First-principles data

Calculations on ordered Cd0.5Hg0.5S0.5Se0.5 (P3m1, No. 156) (-1% biaxial strain in the (0001) plane) with PET-OMAD-S (machine-learned potential) yield an E_strain of 1.468 meV atom⁻¹ and an average in-plane stress (tensile positive) of -0.880 GPa.